| Formula | System | Method | Remark | log10 of the site-normalised net rate (s⁻¹) at 150 °C, parallel reactions not considered | log10 of the site-normalised net rate (s⁻¹) at 250 °C, parallel reactions not considered | log10 of the site-normalised net rate (s⁻¹) at 350 °C, parallel reactions not considered |
|---|---|---|---|---|---|---|
| bare W(110) surface | reaction [C3H4F3S]* + HfCl4 → Cl* + [C3H4F3S]HfCl3 at a full inhibitor layer of CF3C2H4SH (bound by CF3C2H4SH → C3H4SF3* + ½ H2; 6.1 per nm²), less one molecule per cell,, 1.48 nm² slab cell, gas phase at 10 Pa | transition-state theory on rev-vdW-DF2//r²SCAN+rVV10 | not checked against measurements; from a constrained structure, not a true saddle; the reference layer relaxed to a lower form; the top may be a constrained point on the way into the layer; with estimated vibrations | -21.8 | -17.9 | -15.1 |
| amorphous HfO2 with 6.7 OH/nm² | reaction O-H* + Hf(OiPr)4 → O-Hf(OiPr)3* + iPrOH (Hf(OiPr)4 = tetraisopropoxohafnium) at a full inhibitor layer of aniline (bound by aniline + OH* → C6H6N* + H2O; 4.2 per nm²), 1.19 nm² slab cell, gas phase at 10 Pa | transition-state theory on HSE06-D3(BJ)//r²SCAN+rVV10 | not checked against measurements; a surface atom is drawn up, over an unknown barrier; an unconfirmed saddle; crowded by its periodic images; one patch of a glass that a learned potential made; with estimated vibrations | -15.0 | -13.1 | -11.8 |